Simulation summary

hexagonal WAsI (No. 187) / DFT-LDA / E_form: 0.22 eV/atom
orthorhombic WCuAl4 (No. 67) / PET-MAD-S 1.6 (machine-learned potential) / E_form: 0.05 eV/atom
Hg5Se4Te (I-4m2) / DFT (PBE) / E_form: -0.19 eV/atom
Pt5S7Se3 (P3m1), P3m1 order with 30% unlike pairs / MACE-MPA-0 (machine-learned potential) (remark: doubtful: it includes the strain energy of another functional's geometry) / E_form: -0.32 eV/atom